DFT results

step in which adsorbed RuCl₂(CO)₃ and adsorbed AlCl₂ react to give adsorbed RuCl(CO)₃ and adsorbed AlCl₃ on Al/Ru-terminated RuAl(110) by optB88-vdW//rev-vdW-DF2 (remark: this method puts whole depositions too far uphill) → reaction energy E_rxn, non-interacting separate adsorbates -0.75 eV
surface decomposition of CH₂CCH₂* to CH₂CCH* + H* on the Al termination of NiAl(100) by r2SCAN+rVV10//rev-vdW-DF2 (remark: not checked against measurements) → reaction energy E_rxn, non-interacting separate adsorbates -0.18 eV
elementary step CH₂C* + * → CHC* + H* on Ir(100) by RPBE//rev-vdW-DF2 (remark: not checked against measurements) → reaction energy E_rxn, non-interacting separate adsorbates -0.23 eV
reaction CHC(O)O* + O* → CC(O)O* + OH* on the Rh(100) surface by optB88-vdW//rev-vdW-DF2 (remark: not checked against measurements) → reaction energy E_rxn, non-interacting separate adsorbates 0.10 eV
surface step Ru(dmbd)(CO)₃* → Ru(CO)₃* + dmbd* on Ru(10-15), dmbd: 2,3-dimethylbutadiene by r2SCAN+rVV10//rev-vdW-DF2 (remark: this method puts whole depositions too far uphill) → reaction energy E_rxn, non-interacting separate adsorbates -0.98 eV
hydroxylated α-cristobalite SiO₂(101) with 4.9 single silanols per nm², reaction O-H* + O-ZrCl3* → (O)2ZrCl2* + HCl (later ligand exchange; following O-H* + ZrCl4 → O-ZrCl3* + HCl; the grafted Zr is bonded to one O and one OH of the surface), 1.63 nm² surface cell by ωB97M-V//r2SCAN+rVV10 (remark: not checked against measurements) → reaction energy including product desorption 0.76 eV, reaction energy with products still adsorbed 0.53 eV, E_des (product) 0.23 eV
reaction Al(iPr-amd)I* → Al(iPr-amd)* + I* on Al/Cu-terminated η2-CuAl(001) (axes b < c < a), iPr-amd: N,N'-diisopropylacetamidinate by RPBE//rev-vdW-DF2 (remark: this method puts whole depositions too far uphill) → reaction energy E_rxn, non-interacting separate adsorbates 0.04 eV
F-terminated Si₀.₅Ge₀.₅(100)-(2×1) surface with one F per dimer atom, etch step (*Ge)(*GeF)(*Si)SiF + F(g) → (*GeF)(*Si)SiF2 + *Ge• (F• breaking the Si-Ge back bond, from the Si side), Si site with initial d(Si–F) = 1.59 Å, d(Si–Si) = 2.36 Å, d(Si–Ge) = 2.39, 2.47 Å, 1.22 nm² supercell by RPBE//r2SCAN+rVV10 (remark: not checked against measurements; its electronic state is in doubt; one random arrangement of the alloy) → reaction energy referenced to the separated reactants -3.49 eV